Calculated properties

When the calcium monosilicide/silicon(001) contact, with Ga segregation is calculated with r2SCAN with HSE06 band edges (remark: this method failed its lab check), the Schottky barrier height for electrons is 0.58 eV and the Schottky barrier height for holes is 0.54 eV.
When F-43m ZnS(110) on P-3m1 Ge2Sb2Te5(0001) is calculated with r2SCAN+rVV10, the work of separation per unit area is 0.27 J/m2, the closest atomic contact across the interface is 3.43 angstrom and the interfacial dipole energy is 0.27 eV.
When P63/mmc WSe2(0001) on R-3 CrI3(0001) is calculated with r2SCAN+rVV10 with HSE06 band edges, the band offset VBM(WSe$_2$) − VBM(CrI$_3$) is 0.62 eV and the band offset CBM(WSe$_2$) − CBM(CrI$_3$) is 0.56 eV.
We ran r2SCAN+rVV10 on monolayer phosphorene on Mo(100) (remark: the sheet didn't stay whole) and found that its rigid work of separation is 6.772 J/m2, its interlayer spacing at the contact is 1.542 angstrom, its contact work function is 3.894 eV and its sheet-induced vacuum level shift is 0.657 eV.
We ran r2SCAN+rVV10 with HSE06 band edges on P4$_1$2$_1$2 tellurium dioxide (110) on I$\bar{4}$2d silver gallium sulfide (101) and found that its band offset VBM(TeO$_2$) − VBM(AgGaS$_2$) is -1.09 eV and its band offset CBM(TeO$_2$) − CBM(AgGaS$_2$) is 0.77 eV.
When As substituting for Si at the β-Si$_3$N$_4$/Si(111) interface (1.95×10¹⁴ cm⁻²) is calculated with HSE06 (remark: another sort of site lies lower; an idealized interface; this method failed its lab check), the substitutional impurity energy in the bulk of the silicon, referenced to the principal interfacial site is 0.33 eV, the site energy when replacing a host atom in the third silicon atomic layer, with the main interface site taken as zero is 0.00 eV, the relative defect energy of X_N in the interface, referred to the main interface site is -0.08 eV and the substitutional impurity energy on the Si site in bulk β-Si$_3$N$_4$, relative to the main interface site is 5.92 eV.
We ran r2SCAN+rVV10 with HSE06 band edges on P$\bar{4}$m2 AlGaAs$_2$(100) [zincblende (110)] on P4/nmm barium hydride bromide (101) and found that its band offset VBM(AlGaAs$_2$) − VBM(BaHBr) is 2.39 eV and its band offset CBM(AlGaAs$_2$) − CBM(BaHBr) is 0.06 eV.
When the Pm$\bar{3}$n trivanadium silicide (111)/P6$_3$/mmc tungsten diselenide (0001) interface is calculated with r2SCAN+rVV10 (remark: this method failed a lab check: work of separation), the work of separation per unit area is 1.16 J/m2.
We ran HSE06 + spin-orbit coupling on Al0.8125Ga0.1875Sb/AlAs0.0625Sb0.9375 on Al0.8125Ga0.1875Sb(001) and found that its band offset CBM(AlAs$_{0.0625}$Sb$_{0.9375}$) − CBM(Al$_{0.8125}$Ga$_{0.1875}$Sb) is -0.052 eV, its band offset VBM(Al$_{0.8125}$Ga$_{0.1875}$Sb) − VBM(AlAs$_{0.0625}$Sb$_{0.9375}$) is 0.101 eV, its theoretical energy gap of Al$_{0.8125}$Ga$_{0.1875}$Sb is 1.442 eV and its theoretical energy gap of AlAs$_{0.0625}$Sb$_{0.9375}$ is 1.490 eV.
When the Cmcm niobium monoboride (111)/P$\bar{3}$m1 lanthanum oxyselenide (0001) interface is calculated with r2SCAN+rVV10 (remark: this method failed a lab check: work of separation), the work of separation per unit area is 1.92 J/m2.
When Fm$\bar{3}$m lead telluride (100) on Fd$\bar{3}$m germanium(100) is calculated with HSE06 (remark: this method missed its lab check), the band offset VBM(PbTe) − VBM(Ge) is -0.83 eV and the band offset CBM(PbTe) − CBM(Ge) is -1.17 eV. In experiments on the interface of Ge with PbTe, the valence band offset is 0.35 eV (in size, (110) face, amorphous Ge overlayer, staggered gaps, photoemission).
We ran HSE06 on I-42d CdGeAs2(100) on I-42d MgGeAs2(100), fit 2 (remark: not checked against measurements) and found that its band offset VBM(CdGeAs$_2$) − VBM(MgGeAs$_2$) is 0.38 eV and its band offset CBM(CdGeAs$_2$) − CBM(MgGeAs$_2$) is -0.69 eV.
When the P$\bar{4}$m2 CdZnTe$_2$(112) [zincblende (110)]/P$\bar{4}$m2 InGaSb$_2$(112) [zincblende (110)] interface, fit 2 is calculated with r2SCAN+rVV10, the work of separation per unit interface area is 0.96 J/m2, the minimum atom–atom separation across the interface is 2.62 angstrom and the dipole at the interface is 0.10 eV.
We ran r2SCAN+rVV10 with HSE06 band edges on titanium nitride (001) on lithium chloride (001) (rock salt structure) and found that its Schottky barrier height for electrons is 2.48 eV.
When silver(001) on barium oxide (001) (rock salt structure) is calculated with r2SCAN+rVV10, the metal–substrate distance is 2.82 angstrom.
When the titanium carbide/gallium nitride (10$\bar{1}$0) contact is calculated with r²SCAN, the areal energy density of the interface is 0.49 J/m2.
When C49-TiSi2 on CdZnTe2(001) is calculated with r2SCAN with HSE06 band edges (remark: this method failed a lab check: a barrier's change between two contacts on one III–V crystal; this method failed a lab check: a barrier's change between two nitrides or other such compounds on Si or Ge), the Schottky barrier height for electrons is 0.80 eV and the Schottky barrier height for holes is 0.68 eV.
When the R32 nickel subsulfide (10$\bar{1}$1)/Cmc2$_1$ potassium trisulfide (100) interface is calculated with r2SCAN+rVV10, the closest atomic contact across the interface is 2.12 angstrom and the interfacial dipole energy is 0.39 eV.
When the crystalline ReRu/a-HfO$_2$ interface, with 4.5 interfacial O atoms per nm² is calculated with r²SCAN (remark: a learned potential made the glass; this method failed its lab check), the effective work function of the metal on the dielectric is 4.773 eV.
When chromium(110) on lithium oxide (111) (antifluorite structure) is calculated with r2SCAN+rVV10, the metal–substrate distance is 2.76 angstrom.
We ran r2SCAN+rVV10 with HSE06 band edges on F$\bar{4}$3m gallium nitride (111)A on F$\bar{4}$3m boron phosphide (111)B, fit 3 (remark: not checked against measurements) and found that its band offset VBM(GaN) − VBM(BP) is -1.67 eV and its band offset CBM(GaN) − CBM(BP) is -0.61 eV.
We ran r2SCAN+rVV10 with HSE06 band edges on Fd$\bar{3}$m silicon(100) on I4$_1$/a calcium tungstate (001) and found that its band offset VBM(Si) − VBM(CaWO$_4$) is 5.01 eV and its band offset CBM(Si) − CBM(CaWO$_4$) is 0.54 eV.
When potassium(110) on calcium fluoride (110) (fluorite structure) is calculated with r2SCAN+rVV10, the metal–substrate distance is 2.26 angstrom.
When Y5Si3 on Si(001), with segregated B is calculated with r²SCAN, the areal energy density of the interface is 0.34 J/m2.
We ran r2SCAN+rVV10 on C2/c LuNbO4(110) on Cmce LaOS(110) and found that its work of separation per unit area is 1.42 J/m2, its closest atomic contact across the interface is 2.21 angstrom and its interfacial dipole energy is 0.27 eV.
We ran r2SCAN with HSE06 band edges on the Be$_5$Au/InGaAs$_2$(110) contact (remark: this method failed its lab check) and found that its Schottky barrier height for electrons is -0.05 eV and its Schottky barrier height for holes is 0.57 eV.
We ran r2SCAN+rVV10 on the R$\bar{3}$m Ti$_5$Al$_2$C$_3$(0001)/Pm$\bar{3}$m Sr$_3$BiN(110) interface and found that its closest atomic contact across the interface is 2.92 angstrom and its interfacial dipole energy is 3.10 eV.
When the P6$_3$/mmc Ti$_2$AlC(0001)/C2/m Nb$_2$Se(100) interface is calculated with r2SCAN+rVV10, the work of separation per unit area is 3.05 J/m2, the closest atomic contact across the interface is 2.46 angstrom and the work function difference (Ti$_2$AlC minus Nb$_2$Se) is 0.80 eV.
When In in place of Ge or Si at the interface of NiSi0.5Ge0.5(10-1) on Si0.5Ge0.5(111) (1.88×10¹⁴ per cm²) is calculated with HSE06 (remark: an idealized interface; the same calculation in r2SCAN failed its lab check), the E$_{seg}$ (relative to bulk Si$_{0.5}$Ge$_{0.5}$) is -1.48 eV, the E$_{seg}$ (relative to bulk NiSi$_{0.5}$Ge$_{0.5}$) is -0.70 eV, the impurity transfer energy from bulk Si$_{0.5}$Ge$_{0.5}$ to bulk NiSi$_{0.5}$Ge$_{0.5}$ is -0.78 eV and the ΔΦ$_{Bn}$ (doped − undoped) is 0.11 eV.
When the R$\bar{3}$m KTbS$_2$(0001)/Fm$\bar{3}$m calcium fluoride (111) interface is calculated with r2SCAN+rVV10, the work of separation per unit area is 0.24 J/m2, the closest atomic contact across the interface is 2.87 angstrom and the interfacial dipole energy is -0.46 eV.
We ran r2SCAN+rVV10 with HSE06 band edges on P212121 Ag2SiO3(001) on Pn-3m Ag2O(110) and found that its band offset VBM(Ag$_2$SiO$_3$) − VBM(Ag$_2$O) is -0.54 eV and its band offset CBM(Ag$_2$SiO$_3$) − CBM(Ag$_2$O) is 0.45 eV.
When a niobium diselenide contact to single-layer platinum ditelluride is calculated with r2SCAN+rVV10 with HSE06 band edges (remark: this method failed a lab check: a barrier's change between two contacts, against spectra), the Schottky barrier height for electrons is 0.972 eV and the Schottky barrier height for holes is -0.321 eV.